Simulation summary

* 3C-SiC, F interstitial migration, q=-1: RPA+ on r2SCAN's orbitals (remark: At the lowest form or the saddle a carrier is only weakly bound, and spreads over much of the supercell; At the highest saddle the closed shell isn't the lowest electronic state; r2SCAN's gap at that k-point is only 0.24 eV in one structure, and the RPA is unsure at small gaps; this method missed its lab check) migration barrier in all three dimensions 2.97 eV
* Gd2O3 (space group Ia-3), Gd migration by the vacancy mechanism, charge: 3, path: the easiest: HSE06 on a learned potential's paths migration energy barrier 2.36 eV
* SiGe, Hf migration by the interstitial mechanism, ordered zinc-blende, charge 0, unpaired electrons: 2: RPA+ on r2SCAN's orbitals (remark: If the spin changes on the way, to 0 unpaired electrons, the barrier in HSE06 could be as low as 1.75 eV; r2SCAN's gap at that k-point is only 0.33 eV in one structure, and the RPA is unsure at small gaps) migration barrier in all three dimensions 1.98 eV
* bixbyite Y2O3, S interstitial migration, q=+2: r²SCAN (remark: this method missed its lab check) migration barrier in all three dimensions 1.25 eV
* AlAs, Sb interstitial migration, q=+1: r²SCAN energy barrier for three-dimensional migration 0.94 eV
* ZnSe, S interstitial migration, q=0: r²SCAN energy barrier for three-dimensional migration 0.28 eV
* rutile TiO2 (space group P42/mnm), Ag interstitial migration, q=+2, unpaired electrons: 1: HSE (remark: The test that the top is a first-order saddle didn't settle) E_m along [0 0 1] 0.53 eV
* AlN, Li interstitial migration, q=+1: RPA+ on r2SCAN's orbitals (remark: this method missed its lab check) E_m along [0 0 1] 1.45 eV
* rock-salt MgS (space group Fm-3m), S migration by the vacancy mechanism, charge: -2, path: the easiest: HSE06 on a learned potential's paths migration energy barrier 1.72 eV
* SiO2, Zn migration by the interstitial mechanism, α-quartz, charge 0: RPA+ on HSE06's orbitals (remark: this method missed its lab check) E_m along [0 0 1] 0.08 eV
* InP, migration of the As_P–V_P pair, q=-1: HSE energy barrier for three-dimensional migration 2.18 eV, highest solute-jump saddle-point energy E_sp 1.97 eV
* bixbyite Sc2O3, F interstitial migration, q=-1: RPA+ on HSE06's orbitals (remark: this method missed its lab check) migration barrier in all three dimensions 2.19 eV